InNiGe in F-43m, (110)-oriented surface, 8.4 Å film
functional: DFT (LDA)
electron work function: 4.68 eV

SrRh3Zn2 in P6/mmm
functional: BEEF-vdW
calculated VBM–CBM gap: 0.00 eV